tetragonal HfTe in P4/nmm by HSE06+D3(BJ) (remark: doubtful: it relaxed to a cell whose proportions differ from the given one's by over 8%) -> atomic volume 22.1 Å^3/atom
Al5P3O3 in Pmm2 by LDA -> atomic volume 17.5 Å^3/atom
rhombohedral CaLa2SnO6 in R3 by PBEsol -> atomic volume 14.4 Å^3/atom
tetragonal Pd2FeAu in P4/mmm by PET-OMat-S (machine-learned potential) -> atomic volume 15.2 Å^3/atom
tetragonal Ir10CoNi in I4/mmm by optPBE-vdW -> atomic volume 14.2 Å^3/atom
tetragonal MgZnTe2 in P-4m2, -0.75% (001) biaxial strain by PBEsol -> atomic volume 30.3 Å^3/atom
monoclinic WHf2O6 in C2 by PET-OMat-S (machine-learned potential) -> atomic volume 22.5 Å^3/atom
tetragonal LuSbO4 in I41/a by MACE-MPA-0 (machine-learned potential) -> atomic volume 12.3 Å^3/atom